DFT results

An interstitial He atom in RuSi (Pm$\bar{3}$m) (lowest-energy site, He coordinated by 1 Si and 1 Ru) was studied in r2SCAN meta-GGA, where its ħω_min of the three He normal modes (frozen host) equals 65 meV, its He vibrational energy ħω (middle of three modes, frozen host lattice) equals 65 meV and its highest He vibrational frequency ħω in the rigid-lattice approximation equals 129 meV.